1. rhombohedral ZrMgSe3 (#148): the learned potential PET-MAD, at its own relaxed structure and not DFT's MLIP-relaxed volume 24.18 Å3/atom, E_f (MLIP energies, MLIP-relaxed geometries) -1.483 eV atom⁻¹, machine-learned force field energy above the hull of competing phases at MLFF-optimised geometries 52 meV atom⁻¹
2. alpha-MoMnO4: DFT-r2SCAN density 4.21 g/cm^3, decomposition energy (negative if stable) 23 meV atom⁻¹, energy of cohesion 5.51 eV atom⁻¹; vs experiment: density 4.05 g/cm³ (monoclinic, 298 K)
3. kaolinite Al2Si2O9H4: an optimally tuned hybrid calculated E_gap 9.5 eV
4. triclinic MoNaKO4 (#1): DFT-r2SCAN calculated E_gap 4.8 eV
5. cubic Mg4CeLi (#216): DFT-PBE formation energy 0.1 eV atom⁻¹
6. USbS (P4/nmm): DFT-r2SCAN (remark: the magnetic order is undecided) max. atomic moment 2.54 μ_B, μ_0M_s 0.44 T, unsigned degree of spin polarisation at EF 72 %, energy change from FM to the most stable non-FM ordering 1 meV per magnetic atom
7. monoclinic LaCs3F6 (#14): DFT-r2SCAN volume per atom 25 Å3/atom
8. tetragonal Y2LuO4I (#123): DFT-HSE06 calculated direct band gap 2.87 eV, density 6.34 g/cm^3, decomposition energy (negative if stable) 162 meV atom⁻¹